Relaxed structures from a DFT study of Li on Ga's site next to Mn on Ga's site in GaN (P63mc)

They can include metastable forms, forms that only their symmetry keeps from distorting, and reference structures, such as a clean host or a free molecule. Many lattices were held, and may come from another functional. Learned potentials proposed many of the starting structures, and made any amorphous part.

A supercell with the defect (34 Ga, 1 Li, 1 Mn and 36 N atoms, charge -2, net moment 4 μB), relaxed in r2SCAN:
72
Lattice="-7.9599 2.7574 5.1846 7.9599 -2.7574 5.1846 4.7759 8.2721 5.1846" pbc="T T T"
N 0.008 1.841 1.946
Ga -1.592 0.915 2.62
Ga 1.595 0.929 2.603
N 6.379 -1.82 4.532
N 4.779 0.928 4.547
N -1.588 0.984 4.513
N 0.017 3.673 4.547
N 3.183 3.682 4.546
N 1.606 0.92 4.554
N -3.197 3.685 4.554
Ga 3.17 7.362 5.144
Ga 4.797 -0.918 5.185
Ga -3.152 1.809 5.171
Ga -0.027 1.808 5.172
Ga 3.184 1.844 5.19
Ga 6.377 1.844 5.184
Ga -1.584 4.571 5.184
Ga 1.589 4.602 5.184
Ga 4.769 4.606 5.21
N 4.769 -0.909 7.132
N -3.181 1.842 7.134
N 0.005 1.84 7.135
N 3.177 1.83 7.143
N 6.37 1.834 7.14
N -4.768 4.608 7.146
N -1.589 4.593 7.143
N 1.588 4.59 7.13
N 7.947 4.6 7.137
N -0.015 7.357 7.129
N 3.136 7.381 7.071
N 4.752 4.562 7.155
N 6.385 7.388 7.155
Ga -1.588 0.882 7.742
Ga 9.578 3.698 7.742
Ga 1.584 0.912 7.775
Ga 4.775 0.918 7.787
Ga 7.965 0.917 7.781
Ga -3.181 3.67 7.776
Ga 0.005 3.672 7.781
Ga 3.173 3.673 7.788
Ga 6.359 3.685 7.784
Ga -4.778 6.449 7.776
Ga -1.592 6.438 7.788
Ga 1.592 6.44 7.803
Ga 7.956 6.44 7.777
Mn 4.718 6.472 7.845
Ga 0.002 9.191 7.781
N 1.593 0.914 9.731
N 6.383 3.64 9.735
N -0.003 3.664 9.733
N 3.179 3.672 9.74
N 9.538 3.669 9.717
N 4.938 6.341 9.682
N -1.614 6.441 9.741
N 1.53 6.401 9.697
N 8.001 6.434 9.73
N -3.176 9.189 9.737
N -0.007 9.196 9.734
Li 3.181 7.349 10.344
Ga 0.001 1.835 10.369
Ga 3.179 1.84 10.376
Ga 1.593 4.637 10.357
Ga 4.79 4.584 10.369
Ga 7.961 4.591 10.363
Ga 0.032 7.339 10.357
Ga 6.389 7.34 10.369
Ga -1.595 10.104 10.391
N 1.587 4.594 12.32
N 4.779 4.588 12.326
N 6.374 7.351 12.326
N 3.191 7.346 12.372
Ga 4.751 6.448 12.943

A supercell with the defect (34 Ga, 1 Li, 1 Mn and 36 N atoms, charge -2, net moment 4 μB), relaxed in HSE06:
72
Lattice="-7.9599 2.7574 5.1846 7.9599 -2.7574 5.1846 4.7759 8.2721 5.1846" pbc="T T T"
N 0.01 1.84 1.946
Ga -1.595 0.918 2.618
Ga 1.598 0.93 2.601
N 6.378 -1.82 4.535
N 4.777 0.928 4.547
N -1.588 0.996 4.509
N 0.017 3.675 4.547
N 3.183 3.683 4.546
N 1.606 0.922 4.554
N -3.198 3.688 4.554
Ga 3.168 7.362 5.148
Ga 4.797 -0.918 5.185
Ga -3.153 1.811 5.169
Ga -0.027 1.811 5.17
Ga 3.184 1.845 5.189
Ga 6.375 1.843 5.183
Ga -1.584 4.571 5.183
Ga 1.589 4.602 5.183
Ga 4.77 4.604 5.21
N 4.767 -0.906 7.131
N -3.178 1.842 7.135
N 0.006 1.84 7.135
N 3.177 1.83 7.143
N 6.371 1.831 7.14
N -4.767 4.61 7.145
N -1.588 4.592 7.143
N 1.588 4.589 7.13
N 7.948 4.598 7.137
N -0.019 7.358 7.128
N 3.126 7.385 7.073
N 4.754 4.55 7.155
N 6.397 7.391 7.154
Ga -1.587 0.883 7.743
Ga 9.579 3.697 7.744
Ga 1.585 0.912 7.773
Ga 4.775 0.918 7.786
Ga 7.966 0.915 7.779
Ga -3.181 3.67 7.774
Ga 0.005 3.671 7.781
Ga 3.172 3.671 7.787
Ga 6.362 3.681 7.783
Ga -4.776 6.449 7.774
Ga -1.593 6.438 7.787
Ga 1.587 6.441 7.801
Ga 7.96 6.439 7.776
Mn 4.721 6.47 7.846
Ga 0.001 9.191 7.779
N 1.594 0.915 9.73
N 6.383 3.639 9.735
N -0.005 3.662 9.732
N 3.178 3.672 9.74
N 9.538 3.668 9.72
N 4.945 6.338 9.682
N -1.616 6.439 9.74
N 1.521 6.396 9.694
N 8.002 6.434 9.73
N -3.175 9.189 9.743
N -0.006 9.196 9.733
Li 3.172 7.357 10.348
Ga 0 1.834 10.368
Ga 3.179 1.842 10.375
Ga 1.591 4.636 10.355
Ga 4.791 4.581 10.368
Ga 7.961 4.591 10.362
Ga 0.03 7.338 10.356
Ga 6.392 7.342 10.368
Ga -1.592 10.105 10.391
N 1.588 4.593 12.32
N 4.779 4.589 12.326
N 6.374 7.352 12.325
N 3.191 7.346 12.386
Ga 4.751 6.449 12.947

A supercell with the defect (34 Ga, 1 Li, 1 Mn and 36 N atoms, charge -2, net moment 4 μB), relaxed in PBEsol:
72
Lattice="-7.9599 2.7574 5.1846 7.9599 -2.7574 5.1846 4.7759 8.2721 5.1846" pbc="T T T"
N 0.008 1.843 1.946
Ga -1.587 0.913 2.621
Ga 1.593 0.928 2.604
N 6.379 -1.821 4.533
N 4.778 0.927 4.548
N -1.589 0.987 4.514
N 0.017 3.674 4.547
N 3.182 3.682 4.546
N 1.605 0.92 4.555
N -3.198 3.687 4.554
Ga 3.171 7.36 5.146
Ga 4.797 -0.919 5.186
Ga -3.154 1.81 5.171
Ga -0.028 1.809 5.172
Ga 3.183 1.844 5.191
Ga 6.375 1.845 5.185
Ga -1.584 4.571 5.184
Ga 1.589 4.602 5.183
Ga 4.767 4.608 5.211
N 4.771 -0.912 7.133
N -3.184 1.841 7.134
N 0.004 1.84 7.135
N 3.178 1.831 7.144
N 6.369 1.836 7.14
N -4.77 4.607 7.146
N -1.589 4.593 7.143
N 1.588 4.589 7.13
N 7.946 4.6 7.136
N -0.01 7.357 7.13
N 3.153 7.371 7.075
N 4.749 4.573 7.157
N 6.373 7.384 7.158
Ga -1.59 0.882 7.743
Ga 9.578 3.699 7.743
Ga 1.584 0.912 7.775
Ga 4.776 0.917 7.787
Ga 7.964 0.918 7.781
Ga -3.182 3.67 7.776
Ga 0.005 3.672 7.782
Ga 3.174 3.675 7.789
Ga 6.358 3.689 7.784
Ga -4.777 6.449 7.775
Ga -1.591 6.439 7.788
Ga 1.597 6.436 7.805
Ga 7.952 6.44 7.778
Mn 4.724 6.47 7.842
Ga 0.002 9.191 7.782
N 1.593 0.914 9.731
N 6.384 3.64 9.735
N -0.004 3.664 9.733
N 3.178 3.673 9.74
N 9.539 3.669 9.719
N 4.95 6.335 9.66
N -1.616 6.442 9.741
N 1.528 6.401 9.697
N 8.002 6.434 9.729
N -3.176 9.189 9.735
N -0.008 9.197 9.736
Li 3.185 7.349 10.338
Ga 0 1.834 10.369
Ga 3.178 1.841 10.376
Ga 1.591 4.638 10.357
Ga 4.791 4.584 10.367
Ga 7.961 4.591 10.364
Ga 0.031 7.339 10.357
Ga 6.388 7.339 10.368
Ga -1.598 10.103 10.392
N 1.587 4.595 12.32
N 4.779 4.589 12.325
N 6.374 7.351 12.325
N 3.191 7.347 12.37
Ga 4.75 6.449 12.943

A supercell with the defect (34 Ga, 1 Li, 1 Mn and 36 N atoms, charge -2, net moment 4 μB), relaxed in RPBE:
72
Lattice="-7.9599 2.7574 5.1846 7.9599 -2.7574 5.1846 4.7759 8.2721 5.1846" pbc="T T T"
N 0.005 1.842 1.946
Ga -1.588 0.91 2.625
Ga 1.592 0.929 2.604
N 6.378 -1.821 4.526
N 4.779 0.927 4.549
N -1.588 0.957 4.522
N 0.016 3.671 4.548
N 3.184 3.683 4.548
N 1.605 0.921 4.555
N -3.196 3.681 4.555
Ga 3.17 7.361 5.14
Ga 4.797 -0.92 5.185
Ga -3.15 1.803 5.17
Ga -0.031 1.804 5.172
Ga 3.184 1.845 5.192
Ga 6.376 1.846 5.185
Ga -1.585 4.572 5.184
Ga 1.589 4.602 5.183
Ga 4.77 4.61 5.212
N 4.773 -0.912 7.133
N -3.185 1.84 7.134
N 0.004 1.841 7.135
N 3.178 1.831 7.145
N 6.369 1.837 7.141
N -4.77 4.607 7.147
N -1.589 4.593 7.144
N 1.588 4.591 7.13
N 7.947 4.6 7.136
N -0.009 7.356 7.131
N 3.146 7.375 7.067
N 4.75 4.576 7.159
N 6.37 7.383 7.159
Ga -1.59 0.878 7.735
Ga 9.581 3.701 7.735
Ga 1.584 0.912 7.776
Ga 4.777 0.916 7.788
Ga 7.964 0.919 7.781
Ga -3.182 3.669 7.776
Ga 0.005 3.672 7.782
Ga 3.174 3.675 7.79
Ga 6.357 3.691 7.784
Ga -4.777 6.449 7.776
Ga -1.59 6.439 7.789
Ga 1.6 6.438 7.808
Ga 7.95 6.44 7.777
Ga 0.002 9.191 7.782
Mn 4.712 6.477 7.851
N 1.593 0.914 9.732
N 6.381 3.643 9.736
N -0.001 3.667 9.734
N 3.179 3.671 9.741
N 9.538 3.669 9.712
N -1.611 6.443 9.743
N 1.555 6.414 9.706
N 4.921 6.352 9.681
N 7.997 6.434 9.731
N -3.177 9.19 9.73
N -0.008 9.196 9.736
Li 3.194 7.344 10.339
Ga -0.001 1.835 10.368
Ga 3.179 1.838 10.377
Ga 1.595 4.642 10.357
Ga 4.787 4.589 10.369
Ga 7.961 4.591 10.364
Ga 0.04 7.339 10.356
Ga 6.382 7.341 10.37
Ga -1.599 10.102 10.393
N 1.587 4.594 12.32
N 4.78 4.588 12.327
N 3.192 7.346 12.342
N 6.375 7.351 12.326
Ga 4.748 6.45 12.937
